{"formula": "TiN on 2.1 nm HfO2 and 0.4 nm SiO2, cap plane with 2 Al and 1 Zr, oxygen plane with 3 vacant, contact plane with 4 vacant", "xc": "Tsu-Esaki tunnelling with the PBEsol/HSE06 barrier and PBEsol band mass", "log₁₀ of the leakage current density through the gate stack [A/cm²]": -11.0}
{"formula": "TaC on 2.1 nm HfO2 and 0.5 nm SiO2, oxygen plane with 3 N, contact plane with 3 Ru", "xc": "Tsu-Esaki tunnelling with the PBEsol/HSE06 barrier and PBEsol band mass", "log₁₀ of the leakage current density through the gate stack [A/cm²]": -3.95}